Calculated properties

When Ru thermal ALD on Ru(10-15) with Ru(acac)2(CO)2 as precursor and N2H4 as co-reactant (doses: 10 Pa for 2 s then 100 Pa for 10 s, with 5 s purges, acac: acetylacetonate) is calculated with a mean-field microkinetic model on RPBE//rev-vdW-DF2 (worse than guessing on published processes) (remark: this model missed its lab check; every site acts as a step edge in the model; the precursor already loosens a ligand as it lands; the model has no sink for the precursor's carbon, so any that stays limits growth; no growth of Ru; that may be false, as this functional puts deposition too far uphill), the net per-cycle Ru growth at 100 °C is 0.00 atoms/nm², the net per-cycle Ru growth at 200 °C is 0.00 atoms/nm², the net per-cycle Ru growth at 300 °C is 0.00 atoms/nm² and the net per-cycle Ru growth at 400 °C is 0.00 atoms/nm².